According to r2SCAN, a neutral Ti antisite on the Ta site (site 1 of 2) in Ta2TiC3 (tantalum titanium carbide) [P-3m1] (calculated in a cell of 48 atoms) has a density of states within about 0.4 eV of the Fermi level of 0.295 states/eV per atom.
At the vdW-DF-cx level, Ti6N (titanium nitride) [P-31m] shows a density of states within about 0.4 eV of the Fermi level of 0.994 states/eV per atom.
At the HSE03 level, Ag incorporated on the Au sublattice (12-fold site) in Sr-Pd-Au compound Sr2Pd5Au5 [Pmmm] (substituted fraction x = 1/10) shows a density of states within about 0.4 eV of the Fermi level of 0.281 states/eV per atom.
According to r²SCAN+rVV10, Mn incorporated on the Cu sublattice in Cu-Sn compound Cu3Sn [P63/mmc] (x_Mn = 5.56%) has a density of states within about 0.4 eV of the Fermi level of 0.281 states/eV per atom, a spin polarisation near the Fermi level of -3.92 %, a net spin moment of the cell of 3.946 μB and a largest spin moment on one atom of 3.913 μB.
According to HSE06, neutral O in an interstitial position in Ca-Ag compound Ca2Ag [I4/mcm] (calculated in a cell of 24 atoms) has a density of states within about 0.4 eV of the Fermi level of 0.563 states/eV per atom.
According to rVV10, Sb incorporated on the Pt sublattice (next to 3 Pt and 3 Te) in Pt2Te3 (platinum telluride) [R-3m] (substituted fraction x = 1/16) has a density of states within about 0.4 eV of the Fermi level of 0.440 states/eV per atom.
According to GFN1-xTB (tight binding), Zr substituting for Nb (site 2 of 2) in PtTiNb2S8 [P3m1] (1 in 8) has a density of states within about 0.4 eV of the Fermi level of 0.932 states/eV per atom.
According to HSEsol+SOC, the Pt-Cu-Ag compound Pt8Cu3Ag [P-4m2] (remark: doubtful) has a density of states within about 0.4 eV of the Fermi level of 0.322 states/eV per atom.